Calculated properties

formula; symmetry; system; theory; result
InTi2(PO4)3; R-3c; start: r²SCAN; GW (G0W0 from r²SCAN); calculated electronic band gap 4.18 eV
CuTa₂Se₄; Pmn2₁; -; r2SCAN; "modulus of rigidity (G) 42 GPa; modulus of elasticity in tension 108 GPa"